At the transition-state theory on rev-vdW-DF2//r2SCAN+rVV10 level, the reaction O-H* + Ru(chd)(CO)3 → O-Ru(CO)3(chd·H)* (Ru(chd)(CO)3 = tricarbonyl(1,3-cyclohexadiene)ruthenium) at a full inhibitor layer of butylphosphonic acid (bound by BuPO3H2 + OH* → PC4H10O3* + H2O; 3.4 per nm²), less one molecule per cell, on amorphous SiO2 with 4.1 OH per 100 Å² of surface (1.45 nm² cell, gas at 10 Pa) (remark: not checked against measurements; one patch of a glass that a learned potential made; the slab has a lower form; with estimated vibrations) shows a log k (base 10, k in s⁻¹) for the surface reaction from the adsorbed state at 250 °C of -13.0.